1. amorphous SiO2 with a surface OH density of 4.1 nm⁻², band of the O-H stretch of hydrogen-bonded OH bonded to Si (the lower in wavenumber of 2 such; one mode per cell) at the reacting site before the step O-H* + (O)2Hf(C5H5)(NMe2)* → (O)3Hf(C5H5)* + HNMe2 (earlier: HfCp(NMe2)3 binds at O-H and loses NMe2 as HNMe2, then the grafted group loses NMe2 as HNMe2 to another O-H), 1.5 nm² cell: r²SCAN+rVV10 (remark: not checked against measurements; one small patch, and a learned potential made the glass) infrared intensity (per cell, field normal to the surface) 0.0 km/mol